DFT results

Within PBE, orthorhombic CoMnNiPt (#47) is found to have an E_f of -0.2 eV atom⁻¹. HfNbSi2C4 (P3m1) (1 + 1 superlattice) was studied in PET-OMat-S (machine-learned potential), where its E_f equals 0.1 eV atom⁻¹. hexagonal AlAu2O4Pb (#187) (superlattice with a 2 + 2 repeat) was studied in SevenNet-0 (machine-learned potential), where its E_f equals -1.1 eV atom⁻¹. Sc2Ag4MgAl (P4/nmm) (2 + 2 superlattice) was studied in PBEsol, where its E_f equals -0.3 eV atom⁻¹. monoclinic Au3CuSb2Sn2 (#3) (superlattice with a 2 + 2 repeat) was studied in PET-OMAD-S (machine-learned potential), where its E_f equals -0.1 eV atom⁻¹. rhombohedral AlGaInO6Sc (#146) (superlattice with a 1 + 1 repeat) was studied in MACE-MPA-0 (machine-learned potential), where its E_f equals -2.6 eV atom⁻¹. Within LDA, trigonal SSeTe2VW (#156) (superlattice with a 2 + 2 repeat) is found to have an E_f of -0.5 eV atom⁻¹. GaAlNAs (P3m1) was studied in PBEsol, where its E_f equals -0.3 eV atom⁻¹.